| Compound | System | Functional | Remark | Quadrupole coupling C_Q of ⁷¹Ga [MHz] |
|---|---|---|---|---|
| a-InGaZnO4 (cooling rate 3 K/ps) | Ga atom (bonded to 4 O; 2.65 Å from the defect) at interstitial H (charge -1; as H on metal; nearest metals Ga at 1.7 Å, Zn at 1.9 Å, Ga at 2.4 Å, Ga at 2.6 Å and Ga at 3.2 Å) | HSE06 on r2SCAN geometries | such values missed their lab check; a learned potential made the glass; usually not the lowest form at this charge | 19.0 |